DFT results

- low-cristobalite SiO2(101) (single-silanol coverage: 4.9 nm⁻²), band of the bend of OH bonded to Si (mixed with the Si-O stretch of OH bonded to Si; motion of the slab's own bonds; the 3rd highest in wavenumber of 3 such; one mode per cell) at the reacting site after the step O-H* + SiPh(OMe)3 → O-SiPh(OMe)2* + MeOH, lateral cell size 1.6 nm²: r²SCAN+rVV10 (remark: such values missed their lab check in r2SCAN+rVV10; the product may have lower forms) harmonic wavenumber 888 cm-1